DFT results

1. β-Ga2O3 (C2/m) with Si on 2.5% of the Ga sites (9.5×10²⁰ cm⁻³), periodic array of neutral dopants, site beside 4 O, at the undoped r2SCAN lattice, no spin-orbit coupling: LAK on r2SCAN geometries (remark: the same calculation in HSE06 missed its lab check) optical effective mass along a of the undoped host in the rigid-band approximation at the same electron concentration 0.436 m0, conductivity effective mass along b for the undoped host with rigid bands filled to the same electron concentration 0.425 m0, conductivity effective mass normal to a and b for the undoped host with rigid bands filled to the same electron concentration 0.419 m0
2. orthorhombic titanium monosilicide (Pnma, No. 62), randomly distributed Ti vacancies, concentration 24% on the titanium sublattice, 12.0 per 100 sites overall: DFT-PBEsol minimum interatomic distance r_min for Ti-Ti pairs 2.94 angstrom, closest Ti···Si contact 2.45 angstrom, minimum interatomic distance r_min for Si-Si pairs 2.30 angstrom
3. sapphire (alumina), carbon substitutional on aluminum paired with a calcium substitutional on aluminum, charge 0, C1 symmetry, local vibrational mode: the 3rd highest of 3, mostly of atoms other than the defect's C: DFT-r2SCAN fractional contribution to the kinetic energy of the mode from one oxygen atom located 1.33 Å from the defect carbon 0.37, fractional contribution to the kinetic energy of the mode from one oxygen atom located 1.25 Å from the defect carbon 0.28, fractional contribution to the kinetic energy of the mode from one oxygen atom located 1.29 Å from the defect carbon 0.27, proportion of the vibrational mode's kinetic energy localised on the carbon of the defect 0.06
4. amorphous In-Ga-Zn-O (In:Ga:Zn = 2:1:2), In atom (bonded to 5 O; 2.89 Å from the defect) at an O vacancy holding one H (charge +1; as H on metal; the missing O was bonded to 1 In, 1 Ga and 2 Zn; nearest metals Zn at 2.0 Å, Zn at 2.0 Å, Ga at 2.2 Å, In at 2.9 Å and Zn at 3.1 Å): HSE06 on r2SCAN geometries (remark: such values missed their lab check, which had only other elements; a learned potential made the glass; includes a lasting rearrangement of the glass) QCC C_Q for In-115 238 MHz
5. Cp adsorbed on Si-terminated tetragonal MoSi2(112): rev-vdW-DF2 (remark: the surface itself rearranges) net Bader charge of the adsorbate -1.60 e, adsorbate-induced work function change, one adsorbate per 1.24 nm² -0.34 eV, largest harmonic frequency of the adsorbed species 3099 cm⁻¹
6. zinc oxide, nitrogen substitutional on oxygen, charge 0, spin 1/2, about Cs symmetry, nucleus: O with 4 Zn at 1.97 to 1.99 Å, 3.16 Å from the atom with the most spin, mean of 2 alike: DFT-HSE06 (remark: its structure isn't quite that of the measured centre) isotropic part of the ¹⁷O hyperfine tensor -7.94 MHz, ¹⁷O axial hyperfine parameter b with A∥ = a + 2b -4.97 MHz, ¹⁷O quadrupolar coupling constant C_Q -0.30 MHz, quadrupolar asymmetry parameter η_Q 0.72, Voronoi atomic spin population ρ 0.027 electrons, net s-electron spin within the atom's projector augmented-wave sphere 0.001 electrons
7. β-Si3N4(0001) with surface group densities of 6.0 nm⁻² (OH) and 6.0 nm⁻² (NH), Hf(NO3)4 adsorbed, 1.50 nm² slab cell, gas phase at 10 Pa: transition-state theory on HSE06-D3(BJ)//r2SCAN+rVV10 (remark: not checked against measurements; includes a surface proton's move; the slab has a lower form) log10 of the equilibrium site occupancy (fraction of sites) by the intact molecule at 250 °C, neglecting reactions -0.3
8. gas-phase abstraction Si(CH3)3(N(CH3)2) + CH3 → Si(CH2)(CH3)2(N(CH3)2) + CH4: ωB97X-D3(BJ) distance between the C and H atoms of the reacting bond in the first reactant 1.10 angstrom, Mayer bond order in reactant 1 of the C–H bond involved in the reaction 0.92, Hirshfeld (stockholder) charge on the carbon atom at the site of reaction in the first reactant -0.24 e
9. the aqueous cleavage of the Ge-Ge bond of GeH2(GeH3)-GeH3 (a cluster model of germanium) by OH⁻, 3 further explicit waters, etchant at 1 mol/L, direct path with no adduct: ωB97M-V/SMD//B3LYP-D4 (remark: this method missed its lab check; the vibrations don't confirm a saddle) relative Gibbs free energy of transition state 1 at 25 °C (Ge–O bond making, Ge–Ge bond breaking and H transfer, separated reactants = 0) 87.0 kJ mol⁻¹
10. hydroxylated α-quartz SiO2(0001) with 9.7 geminal silanols per nm², etch step (*O)2Si(OH)2 + HI(g) → (*O)2SiI(OH) + H2O(g) (HI replacing OH), periodic surface cell, 1.44 nm² in area: ωB97M-V//r2SCAN+rVV10 (remark: not checked against measurements) initial-state adsorption energy E_ads (negative values indicate binding) -0.25 eV, ΔE_r from isolated reactants to desorbed products 0.73 eV, reaction energy before product desorption, relative to the separated reactants 0.28 eV, E_des(product) 0.45 eV
11. In-Ga-O in the amorphous phase (In:Ga at. ratio 1:1), O atom (bonded to 3 In; 3.16 Å from the defect) at an O vacancy holding one H (charge -1; as H on metal; the missing O was bonded to 1 In and 2 Ga; nearest metals Ga at 1.9 Å, Ga at 2.1 Å, In at 2.2 Å, In at 3.5 Å and Ga at 3.7 Å): DFT-r2SCAN (remark: not checked against measurements; a learned potential made the glass; metals trap two of the electrons, and in HSE06 such forms are almost never as stable as charge +1; without the cell's charged background, about 0.2 eV higher per unit of positive charge; with the core hole its sign may differ) initial-state oxygen 1s core-electron binding energy minus its mean value in the film without defects -0.35 eV, initial-state ΔBE(O 1s) vs. the same atom without the defect 0.02 eV
12. CuAu-type InGaAs2, interstitial germanium (Ge_i) diffusion, an ordered alloy, path: the lowest for long-range travel within one plane, charge +2: DFT-r2SCAN (remark: a rival form or path lies close; not checked against measurements) minimum eigenvalue of ΔP_ij = P_ij(saddle) − ⟨P_ij(ground state)⟩, averaged over orientations, P being the elastic dipole tensor (positive for expansion) -4.3 eV, ΔP_2 (ΔP_1 ≤ ΔP_2 ≤ ΔP_3), principal values of the saddle-point elastic dipole minus the orientation-averaged ground-state dipole, positive = expansive -1.3 eV, ΔP_max, largest principal elastic dipole of the transition state after subtracting the orientation-averaged ground-state dipole (positive for dilatation of the crystal) 9.2 eV